First-principles data

1. InGaZnO4 (#10), (Hf_In + Al_Ga) complex, row-type Ga/Zn order, net charge +1, at the In position surrounded by 6 O between 2.17 and 2.23 Å away: r2SCAN (remark: such values missed their lab check) initial-state ΔBE(O 1s) vs. defect-free crystal (single atom at r = 3.9 Å from defect center) 0.18 eV, initial-state O 1s BE shift vs. the perfect crystal (avg. of 2 atoms, 4.3 Å from defect center) 0.69 eV, initial-state ΔBE(O 1s) vs. defect-free crystal (single atom at r = 5.9 Å from defect center) 0.54 eV
2. gaseous ReO(NH2), name: amidooxorhenium: B2GP-PLYP-D3(BJ)//ωB97X-D3(BJ) (remark: not checked against measurements; a ground state's spin is unsure) adiabatic electron affinity 1.44 eV, VDE (anion) 1.64 eV
3. SiH3OC(CH3)(CHC(CH3)(O))* on Pt(111): detailed balance with unit sticking on rev-vdW-DF2 (remark: this method missed its lab check on binding energies; a lower, chelated state may have been missed) log10 k_des(200 °C) in s⁻¹ 5.3, log10 k_des(300 °C) in s⁻¹ 7.4, log10 k_des(400 °C) in s⁻¹ 9.0
4. intermediate in the gas-phase ligand-exchange reaction MoF5 + BH3 → MoHF4 + BH2F, doublet, with both the old and the new bonds: r2SCAN-D4//ωB97X-D3(BJ) (ωB97X-V for some structures) (remark: not checked against measurements) ΔH_298 with respect to the isolated reactants -84.5 kJ/mol
5. amorphous 2:1:1 indium-gallium-zinc oxide, In atom (bonded to 5 O; 3.90 Å from the defect) at an O vacancy holding one H (charge -1; as H on metal; the missing O was bonded to 1 In and 2 Ga; nearest metals Ga at 1.8 Å, In at 2.1 Å, Ga at 2.7 Å, In at 3.2 Å and Zn at 3.3 Å): r2SCAN (remark: such values missed their lab check, which had only other elements; a learned potential made the glass; it may ionize in a larger cell; metals trap two of the electrons, and in HSE06 such forms are almost never as stable as charge +1; includes a lasting rearrangement of the glass) nuclear quadrupole interaction constant C_Q(¹¹⁵In) -260 MHz, asymmetry parameter η of the electric field gradient tensor 0.70
6. gas-phase dissociative ionization e⁻ + AlH2(NHtBu) → AlH2 + NHtBu⁺ (rearranged) + 2 e⁻: PBE0-D3(BJ)//ωB97X-D3(BJ) (remark: not checked against measurements) thermochemical onset at 0 K 9.10 eV
7. a Si vacancy near the interface of Si3N4 on Si(001), 1.1 Å into the Si from interface 2, at a site bonded to 2 N + 2 Si: r2SCAN (remark: one site in one model; one charge is only metastable; includes a wider rearrangement of the stack; not converged with the cell's size; the same calculation in HSE06 missed its lab check) E(+2/+1) − EV, with EV of Si 1.48 eV, E(+1/0) − EV, with EV of Si -0.59 eV
8. interstitial hydrogen near the interface between amorphous SiO2 and the underlying amorphous InGaZnO4, 0.9 Å from interface 1 in a-InGaZnO4, bonded to 1 O for q = +1 and to 2 Ga for q = -1: TASK (remark: one site in one model; one charge is only metastable; the glass itself may hold the carrier; the same calculation in HSE06 missed its lab check) E(+1/-1) − EV, with EV of amorphous InGaZnO4 2.76 eV
9. cyclo[C(CCH)CCHCHCH] adsorbed on Ni/Si-terminated NiSi(111): rev-vdW-DF2 net charge of the adsorbed species by Bader analysis -2.68 e, work function change upon adsorption at one adsorbate per 1.16 nm² -0.28 eV, largest harmonic frequency of the adsorbed species 3137 cm-1
10. epitaxial Pb strained to the in-plane lattice of Mg(0001): PBEsol (remark: the same calculation in r2SCAN+rVV10 missed its lab check on wetting) formation energy per atom of monolayer 1 relative to the unstrained bulk metal (negative = wetting) -0.06 eV, film growth energy per atom for monolayer 2, referenced to the relaxed bulk metal 0.27 eV, Δγ for the first monolayer, bulk-metal reference -0.12 J/m2, energy change per atom on swapping the first monolayer with the substrate's outermost layer 0.13 eV
11. TiO2 (amorphous), reaction Ti-O + H2O → Ti-OH + H-O of one molecule with one Ti-O bond, at a typical Ti–O–Ti linkage of 155°, breaking bond 1.77 Å, target Ti bonded to 6 O, leaving O to 2 Ti: transition-state theory on r2SCAN+rVV10 (remark: not checked against measurements; a learned potential made the glass; other bonds change too; may be several orders of magnitude too high; the search is unsure in glasses with a metal; includes the molecule's move from another atom, where it may react more easily; rough, as the saddle's unstable mode wasn't resolved; the attacked bond doesn't fully break; no tunnelling or back reaction) intrinsic rate constant at 25 °C with the molecule in place at the bond (log10 of the value in s⁻¹) -0.6
12. the reaction Al(CH3CH(CH2)CH3)2Cl* → Al(CH3CH(CH2)CH3)Cl* + CH3CH(CH2)CH3* on Al-terminated RuAl(100): harmonic transition-state theory on rev-vdW-DF2 (remark: this method missed its lab check on barriers) log10 kf(200 °C) in s⁻¹ 4.3, log10 kf(300 °C) in s⁻¹ 5.8, log10 kf(400 °C) in s⁻¹ 6.9, 300 °C reverse rate constant per site at unit coverages, log10(k/s⁻¹) 7.7, log₁₀ of the surface reaction probability per collision from the gas phase at 300 °C 0.0
13. wurtzite InN (P63mc), Ge on In's site, charge +1, no free-carrier scattering, averaged over directions: PBEsol (partly with r2SCAN force constants) + T-matrix and Boltzmann transport (remark: the same calculation in r2SCAN missed its lab check on dopants that give free carriers; the defect's scattering is probably a little low; the host's gap nearly or wholly closes in this functional) concentration of defects at which the phonon thermal conductivity at 300 K falls by 10% 9e+18 cm^-3, concentration of defects at which the phonon thermal conductivity at 300 K falls by 50% 1.9e+20 cm^-3
14. amorphous SiO2 film surface with an areal OH density of 4.1/nm², RuO4 adsorbed on a full inhibitor layer of butylphosphonic acid (bound by BuPO3H2 + OH* → PC4H10O3* + H2O; 3.4 per nm²), 1.45 nm² periodic slab, gas held at 10 Pa: transition-state theory on rev-vdW-DF2//r2SCAN+rVV10 (remark: not checked against measurements; one patch of a glass that a learned potential made; the slab has a lower form; with estimated vibrations) log10 θeq of the intact molecule at 250 °C, neglecting reactions -8.1
15. hcp Ru (20-21)[1-210] symmetric tilt grain boundary containing Co, solute coverage of one atom per 0.72 nm²: PBEsol (remark: only its sign in r2SCAN was checked against measurements) effect of solute on work of separation, per solute atom, Rice-Wang (positive = cohesion-enhancing, negative = embrittling), ground-state solute site on either fracture surface -0.07 eV
16. a C dangling bond (backed by three Si) with added Cl near the interface of SiO2 on the polar faces of 4H-SiC, 1.0 Å into the 4H-SiC from interface 2, the C face, (000-1), of 4H-SiC against SiO2: HISS (remark: one site in one model; the site was built around H, so may be tight; a lower structure may be missing; not checked against measurements) detachment energy of chlorine as a free atom, with the charge state staying at 0 1.69 eV, binding energy relative to an isolated Cl atom (positive if bound) with the Fermi level at the 4H-SiC valence band maximum 1.69 eV, Cl binding energy Eb (free-atom reference, positive if bound, EF at 4H-SiC midgap) 1.69 eV, binding energy relative to an isolated Cl atom with the Fermi level at the conduction band minimum of 4H-SiC (positive = bound) 0.21 eV
17. gas-phase reaction ZrEtCl3 → ZrHCl3 + C2H4: PBE0-D3(BJ) magnitude of the imaginary vibrational frequency at the first-order saddle point 125 cm-1, d(C-H) of the breaking bond in the transition state 1.941 Å, d(Zr-C) of the breaking bond in the transition state 2.581 Å, forming Zr-H bond length in the transition state 1.841 Å
18. dimer-reconstructed Si(100)-(2×1) surface with each dimer atom capped by one H, etch step (*Si)2Si(OH)2 + OH(g) → (*Si)Si(OH)3 + *Si• (OH• breaking the Si-Si back bond; once the site has reacted with 1 H2O), simulation cell with a 1.18 nm² cross-section parallel to the surface: HSE06-D3(BJ)//r2SCAN+rVV10 (remark: not checked against measurements) energy of reaction at the most stable site found, referenced to the separated reactants -2.83 eV
19. Si0.5Ge0.5(100)-(2×1):H with one H per dimer atom, N atom (bonded to 3 C; one of 2 alike) of intact adsorbed 1,3-dimethylimidazol-2-ylidene, adsorption density 0.82 nm⁻²: HSE06 ΔSCF on r2SCAN+rVV10 geometries (remark: not checked against measurements; one random arrangement of the alloy; at best metastable, as a reacted form is lower; a bond of the surface opens; less sure, as electrons probably drifted into a level that the hole pulls down) core-level N 1s binding-energy shift (relative to N bonded to 3 C in gaseous IMe) 0.80 eV
20. reaction CH2C(CH2)N* → CH2CN* + CH2* on Ni-terminated δ-Ni2Si(100) (axes b < a < c): rev-vdW-DF2 length of the breaking C-C bond at the TS 2.06 Å, abs(ν_imag) at the TS, rigid slab 323 cm-1, Q_ads^TS (Bader, net) -1.83 e, zero-point energy correction to the forward activation energy -0.09 eV
21. isolated neutral B–V atom pair, lowest electronic state found, relative to the separated-atom limit: scalar-relativistic CCSD(T) (remark: not checked against measurements) two-body interaction energy at 0.35 Å separation 733.8 eV, two-body interaction energy at 0.4 Å separation 525.8 eV, two-body interaction energy at 0.45 Å separation 389.7 eV, two-body interaction energy at 0.5 Å separation 295.0 eV, two-body interaction energy at 0.6 Å separation 170.5 eV, two-body interaction energy at 0.7 Å separation 96.54 eV
22. AbA/BaB/AcA/CaC-stacked 4-layer WS2, stacking listed bottom to top, anions in uppercase: HSE06 on r2SCAN+rVV10 geometries (remark: not checked against measurements) avg. ESP at layer 2 atoms minus avg. ESP at layer 1 atoms (bottom-up numbering) 6.1 mV, avg. ESP at layer 3 atoms minus avg. ESP at layer 2 atoms (bottom-up numbering) -48.9 mV, avg. ESP at layer 4 atoms minus avg. ESP at layer 3 atoms (bottom-up numbering) -6.5 mV
23. Cu(111) under 1.5% of biaxial compression: PBEsol work function 5.0 eV
24. breaking of the Si-N bond by F⁻(aq) in silicon nitride modeled as the cluster Si(NH2)2F-NHSiH3, 1 further explicit water, etchant at 1 mol/L, associative path: LC-ωPBE-D3(BJ)/SMD//B3LYP-D4 (remark: this method missed its lab check; the change with temperature is unreliable; with so few waters the separated reactants lie too high, so the etchant seems too reactive; ωB97M-V's Si-N barriers are far below those from measured etch rates) log10(k_Eyring/s⁻¹) per bond at 80 °C with 1 mol/L etchant -0.6